* Zr2Zn3 in Cmcm, (001)-oriented surface, film thickness 4.2 Å: HSE06 hybrid DFT electron work function 3.83 eV
* Rh2Ga2Ge in P-3m1, (10-10) surface, 7.2 Å film: HSE06 hybrid DFT electron work function 4.59 eV
* ScNi4Cu in F-43m, neutral antisite Sc on the Cu sublattice, 24-atom supercell, referenced to the pure elements: r2SCAN+rVV10 (remark: doubtful: it includes the strain energy of another functional's geometry) formation enthalpy -1.70 eV
* rocksalt indium(II) selenide in Fm-3m, Sc incorporated on the In sublattice, 6.25% Sc-doped: DFT-LDA (remark: doubtful: the k-mesh, or the interpolation on it, may be too coarse) DOS within ~0.4 eV of EF 0.410 states/eV per atom
* MoPAs in C2/m, (110) surface, 8.9 Å film: HLE17 electron work function 5.66 eV
* RaHN in I4mm, neutral interstitial H, 24-atom simulation cell: r2SCAN meta-GGA net spin magnetisation per cell 1 μ_B, highest spin magnetic moment among all atomic sites 0.231 μ_B
* Ag3ScAl2O6 in C2/m: DFT (PBEsol) G_VRH 54.70 GPa, modulus of elasticity (Hill average) 147.1 GPa, max. Γ phonon freq. (computed cell) 674.6 cm^-1, median of the energy distribution of optical transitions 4.898 eV, mixing energy relative to AgAlO2 and AgScO2 in the R-3m structure 25.89 meV/atom, Poisson's ratio from the Hill-averaged bulk and shear moduli 0.344
* In5AlN5As in P3m1, neutral In vacancy defect (site 4 of 5), 36-atom simulation cell: DFT (PBEsol) (remark: doubtful: the moment doesn't fit the electron count, so bands are partly filled on this k-mesh) net spin magnetisation per cell 0.625 μ_B, highest spin magnetic moment among all atomic sites 0.093 μ_B
* MgPb6S7 in P-1, Te incorporated on the S sublattice (site 4 of 4), 1 in every 14 substituted: AM05 (remark: doubtful: it includes the strain energy of another functional's geometry) substitution energy E_sub 0.70 eV
* LaRuSi2 in P21/m: r2SCAN+SOC DOS within ~0.2 eV of EF 0.387 states/eV per atom
* La2FeZnO6 in R-3, neutral O vacancy, 40-atom cell: r2SCAN+rVV10 DOS within ~0.4 eV of EF 0.090 states/eV per atom, spin polarisation near the Fermi level 81.20 %, net spin magnetisation per cell 18 μ_B, highest spin magnetic moment among all atomic sites 3.815 μ_B
* V2Pt in I4/mmm, (110) surface, 9.3 Å film: HSE06 hybrid DFT DOS within ~0.2 eV of EF 0.795 states/eV per atom